Calculated properties

Task: estimate the rev-vdW-DF2//r2SCAN+rVV10 result for the removal of one surface atom as H2O(g) on bare m-ZrO2(001) + 2.8 HCl(ads)/nm² in a rearranged geometry (simulation cell with a 1.07 nm² cross-section parallel to the surface) (remark: not checked against measurements; a rebuilt layer, which a real surface needn't reach; an upper bound).
Answer: removal energy at the easiest site found, with any ligands taken from the surface 1.81 eV

Q: What does r2SCAN+rVV10 give for a loss peak (mostly the antisymmetric C-H stretch of CH3 bonded to C) in the infrared difference spectrum (after less before, reacting groups only, field normal to the surface, 20 cm-1 line width) of the step O-H* + O-SiH2(NEt2)* → (O)2SiH2* + HNEt2 (earlier: SiH2(NEt2)2 binds at O-H and loses NEt2 as HNEt2) on amorphous InGaZnO4 surface with 6.9 OH groups per nm² (cell covering 1.2 square nanometres) (remark: not checked against measurements; one small patch, and a learned potential made the glass; the product may have lower forms)?
A: The IR intensity loss per cell (equivalent single line of the same peak height) is 36 km/mol.

Task: estimate the DFT-r2SCAN result for tantalum substituting for aluminum at the (211) twin boundary in θ-CuAl2 (one solute per 0.74 nm² of boundary area) (remark: not checked against measurements).
Answer: Rice-Wang ΔW_sep per solute, no solute migration to a better surface site after cleavage (< 0 embrittling) 1.67 eV, solute-induced change in work of separation, without solute migration to a more stable surface site 0.36 J m-2 and FS segregation energy of the solute from a substitutional site in bulk CuAl2, solute remaining at the site exposed by cleavage (negative = bound) 1.02 eV

Q: What does DLPNO-CCSD(T)/CBS//B3LYP-D4 plus ωB97M-V/SMD solvation give for the aqueous reaction H10F2N4Si4 (SMILES F[Si]1(F)N[SiH2]N[SiH2]N[SiH2]N1) + H3PO4 → SiF2(OP(O)(OH)2)(NHSiH2NHSiH2NHSiH2NH2) (non-ionized species at 1 mol·L⁻¹ in pure water, solvent not modeled explicitly) (remark: checked against only a few measurements)?
A: The ΔG of reaction (25 °C) is -35.4 kJ/mol.

Q: What does DFT-PBEsol give for Hf at the Mo/β-Si3N4 coincidence phase boundary, (110) plane of Mo against (0001) plane of β-Si3N4 (solute coverage 1 atom per 1.05 nm², 15:2 coincidence cell, 19.5° rotation, Si3N4 strained 3.6% and 1.5%) (remark: the same calculation in r2SCAN missed its lab check; an idealized interface, with no sites tried inside the Si3N4; the fracture surfaces are metastable)?
A: The Rice-Wang change in cleavage work per impurity atom (negative when embrittling), impurity left on the Mo side of the cleaved interface is 0.37 eV.

Q: What does DFT-r2SCAN give for fluorine at the oxygen position (FO) in wurtzite BeO (space group P63mc) (net magnetization 1 μB (q = 0), 0 μB (q = -1)) (remark: one charge is never the lowest (negative U))?
A: The mass-weighted lattice relaxation ΔQ between the 0 and -1 charge states is 3.06 amu^½ Å and the maximum atomic displacement between charge states 0 and -1 is 0.53 Å.

Q: What does DFT-HSE06 give for carbon at the oxygen position adjacent to a hydrogen interstitial defect (C_O–H_i) in bixbyite In2O3 (space group Ia-3) (net spin moment: 0 μB for charge +3, 1 μB for charge +2, metastable defect configuration for charge +3) (remark: it has rearranged away from the named sites; one charge is never the lowest (negative U); the host also self-traps holes; such energies were too low in their lab check)?
A: The vertical optical emission energy, defect to valence band, charge +2 before capture is 0.15 eV.

Task: estimate the G0W0@ωB97X-D3(BJ)//ωB97X-D3(BJ) result for gaseous Fe(C2Me2)(CO)3 (name: (2-butyne)tricarbonyliron) (remark: not checked against measurements).
Answer: ionization energy of occupied level 19, counted from the highest, degenerate levels grouped 25.0 eV and ionization energy of occupied level 20, counted from the highest, degenerate levels grouped 34.5 eV